1. tetragonal TiAl in #123, L10 structure, in tension along [001], other stresses relaxed: r2SCAN meta-GGA small-strain Young's modulus 130 GPa
2. cubic CeO2 in #225, fluorite lattice, pulled along [110], free to deform laterally and in shear: r2SCAN meta-GGA small-strain Young's modulus 173 GPa
3. Ti in P63/mmc, in tension along [2-1-10], other stresses relaxed: r2SCAN meta-GGA (remark: in r2SCAN the structure is unstable, or nearly so, even before it's strained) small-strain Young's modulus 140 GPa
4. cubic TaC in #225, tensile axis ∥ [100], all other σ_ij = 0: r2SCAN meta-GGA small-strain Young's modulus 757 GPa